Computed values

Q: What does r2SCAN+rVV10 with HSE06 band edges give for a Mo(110) coating on rock salt-structured KCl(001)?
A: The Schottky barrier Φn is 2.23 eV.